{"compound": "cuprite cuprous oxide", "system": "Ti interstitial (Ti_i)", "method": "r2SCAN with HSE06 band edges", "remark": "a lower state may be missing; a charge may not be stable; an unsure finite-size correction; such peaks were too low in GaN", "free-to-bound emission peak (radiative electron capture, initial q = +3) [eV]": 1.29}
{"compound": "triclinic HZO (HfZrO4)", "space_group": "No. 2", "system": "Br on the O site (BrO), ordered alloy, Wyckoff position 2i with 1 Hf, 2 Zr and 1 O neighbors at an average distance of 2.20 Å", "method": "r2SCAN with HSE06 band edges + a polaron self-interaction correction", "remark": "such peaks were too low in GaN; this method missed its lab check on levels", "emission peak energy for radiative hole capture in charge state 0 [eV]": 3.84}
{"compound": "fluorite calcium fluoride", "system": "Cl interstitial (Cl_i)", "method": "r2SCAN with HSE06 band edges", "remark": "a lower state may be missing; such peaks were too low in GaN", "free-to-bound emission peak (radiative electron capture, initial q = 0) [eV]": 4.24}
{"compound": "beta-silicon nitride", "space_group": "No. 176", "system": "Fe on the Si site (FeSi)", "method": "r2SCAN with HSE06 band edges", "remark": "such peaks were too low in GaN; this method missed its lab check on levels", "emission peak energy for radiative hole capture in charge state -2 [eV]": 3.48}
{"compound": "ferroelectric lithium tantalate", "space_group": "No. 161", "system": "P on the O site (PO)", "method": "r2SCAN with HSE06 band edges", "remark": "such peaks were too low in GaN; this method missed its lab check on levels", "emission peak energy for radiative hole capture in charge state -1 [eV]": 2.77}
{"compound": "monoclinic YAl3N4", "space_group": "No. 8", "system": "W on the Y site (WY), ordered phase of the alloy", "method": "r2SCAN with HSE06 band edges", "remark": "an unsure finite-size correction; such peaks were too low in GaN", "free-to-bound emission peak (radiative electron capture, initial q = +3) [eV]": 1.38}
{"compound": "B3 aluminum phosphide", "system": "Ti interstitial (Ti_i)", "method": "r2SCAN with HSE06 band edges", "remark": "a lower state may be missing; such peaks were too low in GaN", "free-to-bound emission peak (radiative electron capture, initial q = +2) [eV]": 1.27}
{"compound": "B-Ta2O5", "space_group": "C2/c", "system": "Mo on Ta's site", "method": "r2SCAN with HSE06 band edges", "remark": "such peaks were too low in GaN", "emission peak energy for radiative hole capture in charge state 0 [eV]": 2.12}
{"compound": "ScAl7N8", "space_group": "Cm", "system": "C on Sc's site, an ordered alloy", "method": "r2SCAN with HSE06 band edges", "remark": "a charge may not be stable; such peaks were too low in GaN; this method missed its lab check on levels", "emission peak energy for radiative hole capture in charge state 0 [eV]": 2.95}
{"compound": "2H-tungsten diselenide", "space_group": "No. 194", "system": "C on the W site (CW)", "method": "r2SCAN+rVV10 with HSE06 band edges", "remark": "such peaks were too low in GaN", "free-to-bound emission peak (radiative electron capture, initial q = 0) [eV]": 0.74}
{"compound": "ZrO2", "space_group": "P42/nmc", "system": "Bi on Zr's site", "method": "r2SCAN with HSE06 band edges", "remark": "such peaks were too low in GaN; this method missed its lab check on levels", "free-to-bound emission peak (radiative electron capture, initial q = +1) [eV]": 2.44}
{"compound": "3C-silicon carbide", "space_group": "No. 216", "system": "Ti interstitial (Ti_i)", "method": "r2SCAN with HSE06 band edges", "remark": "a lower state may be missing; an unsure finite-size correction; such peaks were too low in GaN", "emission peak energy for radiative hole capture in charge state +2 [eV]": 1.05}
{"compound": "orthorhombic tantalum(V) nitride (Ta3N5)", "space_group": "No. 63", "system": "Ni interstitial (Ni_i)", "method": "r2SCAN with HSE06 band edges", "remark": "a lower state may be missing; such peaks were too low in GaN", "free-to-bound emission peak (radiative electron capture, initial q = +2) [eV]": 0.53}
{"compound": "tetragonal perovskite barium titanate", "system": "Na on the Ti site (NaTi)", "method": "r2SCAN with HSE06 band edges + a polaron self-interaction correction", "remark": "the perfect host is probably unstable at 0 K; such peaks were too low in GaN", "free-to-bound emission peak (radiative electron capture, initial q = -2) [eV]": 1.74}
{"compound": "h-BN", "space_group": "P63/mmc", "system": "Sb on B's site", "method": "r2SCAN+rVV10 with HSE06 band edges", "remark": "such peaks were too low in GaN", "emission peak energy for radiative hole capture in charge state -2 [eV]": 3.63}
{"compound": "orthorhombic GeAsSe", "space_group": "No. 52", "system": "O interstitial (O_i)", "method": "r2SCAN+rVV10 with HSE06 band edges", "remark": "a lower state may be missing; such peaks were too low in GaN", "emission peak energy for radiative hole capture in charge state -2 [eV]": 0.86}
{"compound": "rhombohedral PZT 50/50 (Pb2ZrTiO6)", "space_group": "No. 160", "system": "W on the Pb site (WPb), site 3a, first coordination shell 9 × O, average site–O distance 2.77 Å", "method": "r2SCAN with HSE06 band edges", "remark": "a charge may not be stable; such peaks were too low in GaN", "emission peak energy for radiative hole capture in charge state +3 [eV]": 1.29}
{"compound": "beta-gallium oxide", "system": "Mo on the Ga site (MoGa), Wyckoff position 4i, 4-fold coordinated by O, average bond length 1.85 Å", "method": "r2SCAN with HSE06 band edges", "remark": "an unsure finite-size correction; such peaks were too low in GaN", "free-to-bound emission peak (radiative electron capture, initial q = +3) [eV]": 1.41}
{"compound": "rutile (titanium dioxide)", "system": "Pt on the Ti site (PtTi)", "method": "r2SCAN with HSE06 band edges", "remark": "a charge may not be stable; such peaks were too low in GaN", "free-to-bound emission peak (radiative electron capture, initial q = +1) [eV]": 2.09}
{"compound": "cristobalite-like germanium diselenide", "space_group": "No. 122", "system": "H on the Se site (HSe)", "method": "r2SCAN+rVV10 with HSE06 band edges", "remark": "such peaks were too low in GaN; this method missed its lab check on levels", "free-to-bound emission peak (radiative electron capture, initial q = 0) [eV]": 0.87}
{"compound": "bixbyite yttrium oxide", "system": "Li on the Y site (LiY), site 8a, first coordination shell 6 × O, average site–O distance 2.28 Å", "method": "r2SCAN with HSE06 band edges + a polaron self-interaction correction", "remark": "such peaks were too low in GaN", "free-to-bound emission peak (radiative electron capture, initial q = -1) [eV]": 2.84}
{"compound": "ferroelectric LiNbO3", "space_group": "R3c", "system": "As on O's site", "method": "r2SCAN with HSE06 band edges", "remark": "such peaks were too low in GaN; this method missed its lab check on levels", "emission peak energy for radiative hole capture in charge state -1 [eV]": 2.63}
{"compound": "cubic scandium oxide", "system": "Mo on the Sc site (MoSc), site 8a, first coordination shell 6 × O, average site–O distance 2.12 Å", "method": "r2SCAN with HSE06 band edges", "remark": "such peaks were too low in GaN", "free-to-bound emission peak (radiative electron capture, initial q = +2) [eV]": 2.13}
{"compound": "inverse spinel zinc orthostannate", "space_group": "No. 91", "system": "Ca on the Sn site (CaSn)", "method": "r2SCAN with HSE06 band edges", "remark": "such peaks were too low in GaN", "emission peak energy for radiative hole capture in charge state -2 [eV]": 1.32}